formula & system & theory & remark & Gibbs energy of the fourth transition state relative to the separated reactants (Si-N breaks and 2 H transfers, 25 °C) [kJ/mol] & free energy of the product complex with respect to the isolated reactants at 25 °C [kJ mol⁻¹] \\
\hline
Si–N bond cleavage by aqueous OH⁻ in the silicon nitride cluster model Si(NH$_2$)$_3$-NHSi(NH$_2$)$_3$ & extra explicit waters: 3, etchant: 1 M, mechanism: associative & ωB97M-V/C-PCM//B3LYP-D4 & this method missed its lab check & 87.5 & -12.5 \\